{"formula": "HfO2", "sg": "Pca21", "case": "Sr on Hf's site next to interstitial H, in its lowest form at each charge", "xc": "r2SCAN meta-GGA", "remark": "not checked against measurements", "relaxation volume for q = -1, EF at the VBM [Å³]": 15.1, "relaxation volume for q = -1, EF at the CBM [Å³]": 13.3, "∂E^f/∂ε_biax, (001) plane, tensile ε > 0, q = -1, EF = VBM [meV/%]": -273, "linear coefficient of E_f(ε) for uniaxial stress in the [100] direction, ε > 0 in tension, charge state -1, εF at the VBM [meV/%]": -60}
{"formula": "α-cristobalite SiO2(101) with a single-silanol density of 4.9 nm⁻²", "case": "band of the symmetric Si-C stretch of CH3 bonded to Si (mixed with the symmetric Si-O stretch of O bonded to two Si; one mode per cell) at the reacting site before the step O-SiMe3* + ZrCl4 → O-ZrCl3* + SiMe3Cl (earlier: SiMe3(NMe2) binds at O-H and loses NMe2 as HNMe2), 1.6 nm² cell", "xc": "DFT (PBEsol)", "remark": "such values missed their lab check in r2SCAN+rVV10; less sure, as it couples to atoms that were held", "ν̃_harm [1/cm]": 586}